Computed values

| Crystal | Symmetry | Functional | Result |
|---|---|---|---|
| Mg6PtZn5 | P2/m | DFT-r2SCAN | cell volume per atom 16.9 Å^3/atom |
| CdGe2Br6 | C2/m | r2SCAN+rVV10 | m_e* 0.48 m_0 |
| Sr2Ca4Sb3F2 | I4/mmm | r2SCAN+rVV10 | occupation n_5s per Sb atom 1.8; band center ε_5s − E_F of occupied Sb states -10.13 eV; occupation n_5p per Sb atom 5.0; band center ε_5p − E_F of occupied Sb states -3.25 eV; occupation n_2p per F atom 5.8; band center ε_2p − E_F of occupied F states -9.02 eV |
| Ba2TaNb4O9 | P4/mmm | DFT-r2SCAN | elastic modulus c11 427 GPa; elastic modulus c12 96.4 GPa; elastic modulus c13 101 GPa; elastic modulus c33 310 GPa; elastic modulus c44 99.5 GPa; elastic modulus c66 111 GPa |
| V2Te3 | C2/m | r2SCAN+rVV10 | mean net atomic charge of V from Bader analysis 1.00 e; mean net atomic charge of Te from Bader analysis -0.67 e |
| YAg2O4 | C2/c | DFT-HSE06 | magnitude of the largest Ag magnetic moment within atomic spheres 0.45 μ_B; magnitude of the largest O magnetic moment within atomic spheres 0.14 μ_B |
| Mn2Ge | Pnma | DFT-r2SCAN | mean net atomic charge of Mn from Bader analysis 0.52 e; mean net atomic charge of Ge from Bader analysis -1.04 e |
| MgTiPtZn | F-43m | DFT-r2SCAN | shortest Mg–Pt distance 2.72 Å; shortest Mg–Zn distance 2.72 Å; shortest Ti–Pt distance 2.72 Å |